compound  symmetry  method  remark  E_mix (ref. Cd3ZnS4 and Cd3ZnTe4, both Pmm2) [meV atom⁻¹]
Cd3 S2 Te2 Zn1  Pmm2, No. 25  rSCAN  doubtful: it includes the strain energy of another functional's geometry  41.86
Cd3 S3 Te1 Zn1  Pmm2, No. 25  rSCAN  doubtful: it includes the strain energy of another functional's geometry  23.27